cubic Si3C5 (#215), -1.5% biaxial strain parallel to (001)
functional: PBE+D3
strain energy per atom: 6.980 meV atom⁻¹
avg. in-plane stress (+ = tension): -8.312 GPa

trigonal CoCuSbP (#156), +1% biaxial strain parallel to (11-20)
functional: SevenNet-0 (machine-learned potential)
strain energy per atom: 1.229 meV atom⁻¹
avg. in-plane stress (+ = tension): 1.207 GPa

monoclinic ordered In2S1.5Te1.5 (#12), +2% biaxial strain parallel to (100)
functional: rVV10
strain energy per atom: 4.671 meV atom⁻¹
avg. in-plane stress (+ = tension): 1.255 GPa

orthorhombic AuBiNb2O6 (#25), -4.5% biaxial strain parallel to (100)
functional: GGA-PBEsol
strain energy per atom: 25.36 meV atom⁻¹
avg. in-plane stress (+ = tension): -7.328 GPa